DFT results

Formula & Symmetry & System & Functional & Remark & Result \\
\hline
tetragonal ZrPt8 & I4/mmm & - & HSE06 & - & ΔHf -0.61 eV atom⁻¹ \\
rhombohedral NbTaAg2O6 & R3 & - & PBEsol & - & ΔHf -1.95 eV atom⁻¹ \\
tetragonal NbVO4 & I-4m2 & - & LAK & doubtful: it includes the strain energy of another functional's geometry & energy relative to the P-421m phase 65.32 meV atom⁻¹ \\
trigonal Y4SnS7 & P-3m1 & under an applied pressure of 1.5 GPa & HSE06 & - & calculated E_gap 2.02 eV \\
trigonal Pt3TiS3Se5 & P3m1 & - & rVV10 & - & B0 47 GPa \\
tetragonal InNa2H5 & P4/mmm & - & HSE06 & - & volume 14.8 Å³/atom \\
MoRu4Al3 & P4/mmm & - & PET-OMAD-S (machine-learned potential) & without LO-TO splitting & highest Γ-point phonon frequency 371 1/cm \\
rhombohedral MoLi3O3Br3 & R3 & - & PBEsol & - & calculated Eg (direct) 1.796 eV \\